Task: estimate the r2SCAN result for AgSbO [Pnma, no. 62].
Answer: volume 21.2 A^3/atom

Q: What does PET-MAD-S 1.6 (machine-learned potential) give for BaSrMg2Zn2N4 [Amm2]?
A: The volume is 17.4 A^3/atom.

Task: estimate the r2SCAN result for HgIn2PbI3Cl [P1, no. 1] (Cm ordering, 37% unlike pairs).
Answer: volume 37.8 A^3/atom

Q: What does PET-OMAD-S (machine-learned potential) give for Ca2Fe2Pb2C [C2/m, no. 12] (biaxially strained by -3% in the (001) plane)?
A: The volume is 19.2 A^3/atom.

Q: What does r2SCAN give for Na2CdSnCl6 [R3]?
A: The volume is 26.1 A^3/atom.

Task: estimate the r2SCAN+rVV10 result for MoSiO2 [P3m1, no. 156].
Answer: volume 11.4 A^3/atom

Q: What does SevenNet-0 (machine-learned potential) give for TiCu3Al2 [P63/mmc, no. 194]?
A: The volume is 13.7 A^3/atom.

Q: What does PET-OMat-S (machine-learned potential) give for In2Zr2Se3S3 [Pm, no. 6] (biaxially strained by +2% in the (001) plane)?
A: The volume is 27.0 A^3/atom.